Ti₃AlC(001)/a-HfO₂/Ti₃AlC(001) stack with an interstitial N (in the outermost atomic layer of the electrode at interface 1, areal density 7.2×10¹³ cm⁻²) was studied in PBEsol (remark: one site in one model; the oxide holds a little charge at the Fermi level; only its sign was checked against measurements), where its ΔΦe, positive for increasing effective work function equals 0.03 eV.